harmonic transition-state theory on optB88-vdW//rev-vdW-DF2 gives the reaction AlCpI* → AlI* + (Cp)* on Al/Sc-terminated Al3Sc(111) (remark: the same calculation in rev-vdW-DF2 missed its lab check on barriers) a log10 of the forward rate coefficient in s⁻¹ at 200 °C of 9.8, a log10 of the forward rate coefficient in s⁻¹ at 300 °C of 10.1, a log10 of the forward rate coefficient in s⁻¹ at 400 °C of 10.4 and a log10 k_b (s⁻¹ per site, unit coverages) at 300 °C of 6.3.
harmonic transition-state theory on RPBE//rev-vdW-DF2 gives the surface reaction SiHCl2_ads → SiCl2_ads + H_ads on single-crystal Ir(111) (remark: the saddle is mainly another motion than the bond's breaking) a log10 of the forward rate coefficient in s⁻¹ at 200 °C of 11.7, a log10 of the forward rate coefficient in s⁻¹ at 300 °C of 11.8, a log10 of the forward rate coefficient in s⁻¹ at 400 °C of 11.8 and a log10 k_b (s⁻¹ per site, unit coverages) at 300 °C of 3.7.
harmonic transition-state theory on RPBE//rev-vdW-DF2 predicts that SiH* → H* + Si* on CO-precovered Rh(111) (7.9 CO/nm²) (supercell area of 1.01 nm²) (remark: the barrier may be too high, as the path starts above the reactants' lowest state) has a log10 of the forward rate coefficient in s⁻¹ at 200 °C of 6.6, a log10 of the forward rate coefficient in s⁻¹ at 300 °C of 7.8, a log10 of the forward rate coefficient in s⁻¹ at 400 °C of 8.6 and a log10 k_b (s⁻¹ per site, unit coverages) at 300 °C of 9.7.
harmonic transition-state theory on optB88-vdW//rev-vdW-DF2 predicts that the reaction Ti(N(CH3)2)2Cl* → Ti(N(CH3)2)2* + Cl* on Si-terminated C49-TiSi2(021) (axes a < c < b) (remark: the same calculation in rev-vdW-DF2 missed its lab check on barriers) has a log10 of the forward rate coefficient in s⁻¹ at 200 °C of 8.1, a log10 of the forward rate coefficient in s⁻¹ at 300 °C of 9.1, a log10 of the forward rate coefficient in s⁻¹ at 400 °C of 9.9 and a log10 k_b (s⁻¹ per site, unit coverages) at 300 °C of 8.2.
harmonic transition-state theory on RPBE//rev-vdW-DF2 predicts that the reaction Ti(CH3CH(CH3)O)3(NH2)* → Ti(CH3CH(CH3)O)2(NH2)* + CH3CH(CH3)O* on N/Ti-terminated TiN(100) has a log10 of the forward rate coefficient in s⁻¹ at 200 °C of -3.4, a log10 of the forward rate coefficient in s⁻¹ at 300 °C of -0.5, a log10 of the forward rate coefficient in s⁻¹ at 400 °C of 1.6 and a log10 k_b (s⁻¹ per site, unit coverages) at 300 °C of 3.4.
harmonic transition-state theory on RPBE//rev-vdW-DF2 predicts that the dissociation step *MoO(OH)I2 → *MoOI2 + *OH on the (321) facet of Mo (remark: a bond is so stretched that an adsorbate may be little more than its pieces; the barrier may be far too high, as the path may not begin at the reactant's lowest pose) has a log10 of the forward rate coefficient in s⁻¹ at 200 °C of 10.0, a log10 of the forward rate coefficient in s⁻¹ at 300 °C of 10.5, a log10 of the forward rate coefficient in s⁻¹ at 400 °C of 10.9 and a log10 k_b (s⁻¹ per site, unit coverages) at 300 °C of 3.7.
harmonic transition-state theory on r²SCAN+rVV10//rev-vdW-DF2 predicts that the surface reaction CH3CHCH3_ads → CH3CCH3_ads + H_ads on CoSi(100), Co/Si termination (remark: the same calculation in rev-vdW-DF2 missed its lab check on barriers; the slab's lower magnetic state isn't used) has a log10 of the forward rate coefficient in s⁻¹ at 200 °C of 8.0, a log10 of the forward rate coefficient in s⁻¹ at 300 °C of 8.9, a log10 of the forward rate coefficient in s⁻¹ at 400 °C of 9.5 and a log10 k_b (s⁻¹ per site, unit coverages) at 300 °C of 10.4.
harmonic transition-state theory on optB88-vdW//rev-vdW-DF2 predicts that the reaction MoO2Br2* + SiCl3* → MoO2Br* + SiBrCl3* on the Si-terminated Mo3Si(110) surface (remark: the same calculation in rev-vdW-DF2 missed its lab check on barriers) has a 200 °C forward rate constant per site at unit coverages, log10(k/s⁻¹) of -1.0, a 300 °C forward rate constant per site at unit coverages, log10(k/s⁻¹) of 1.7 and a 400 °C forward rate constant per site at unit coverages, log10(k/s⁻¹) of 3.5.
harmonic transition-state theory on rev-vdW-DF2 gives SiClN(C(CH3)(NCH3))(CH3)* → Me-amd* + SiCl* on the Ni/Si-terminated NiSi(111) surface (Me-amd: N,N'-dimethylacetamidinate) (remark: this method missed its lab check on barriers; no saddle, as the path falls straight to the products) a log10 of the forward rate coefficient in s⁻¹ at 200 °C of 13.0, a log10 of the forward rate coefficient in s⁻¹ at 300 °C of 13.1, a log10 of the forward rate coefficient in s⁻¹ at 400 °C of 13.1 and a log10 k_b (s⁻¹ per site, unit coverages) at 300 °C of 5.4.
harmonic transition-state theory on r²SCAN+rVV10//rev-vdW-DF2 gives Br loss from Ta(NH)Br* to give Ta(NH)* and Br* on the N-terminated (10-11) facet of epsilon-TaN (remark: the same calculation in rev-vdW-DF2 missed its lab check on barriers) a log10 of the forward rate coefficient in s⁻¹ at 200 °C of 7.1, a log10 of the forward rate coefficient in s⁻¹ at 300 °C of 8.0, a log10 of the forward rate coefficient in s⁻¹ at 400 °C of 8.7 and a log10 k_b (s⁻¹ per site, unit coverages) at 300 °C of 10.0.
harmonic transition-state theory on r²SCAN+rVV10//rev-vdW-DF2 gives removal of the CF3C(O)CC(CF3)O ligand from adsorbed Ru(CF3C(O)CC(CF3)O) on Ru(0001) to form Ru* + CF3C(O)CC(CF3)O* (remark: the same calculation in rev-vdW-DF2 missed its lab check on barriers; the saddle has no imaginary mode on a rigid slab) a log10 of the forward rate coefficient in s⁻¹ at 200 °C of 5.7, a log10 of the forward rate coefficient in s⁻¹ at 300 °C of 7.0, a log10 of the forward rate coefficient in s⁻¹ at 400 °C of 8.0 and a log10 k_b (s⁻¹ per site, unit coverages) at 300 °C of 8.0.
harmonic transition-state theory on optB88-vdW//rev-vdW-DF2 predicts that the reaction Ti(CH3CH(CH3)O)4* + H* → Ti(CH3CH(CH3)O)3* + CH3CH(CH3)OH* on Al-terminated γ-TiAl(110) (remark: the same calculation in rev-vdW-DF2 missed its lab check on barriers) has a 200 °C forward rate constant per site at unit coverages, log10(k/s⁻¹) of -8.3, a 300 °C forward rate constant per site at unit coverages, log10(k/s⁻¹) of -4.2, a 400 °C forward rate constant per site at unit coverages, log10(k/s⁻¹) of -1.3 and a log10 k_b (s⁻¹ per site, unit coverages) at 300 °C of 7.2.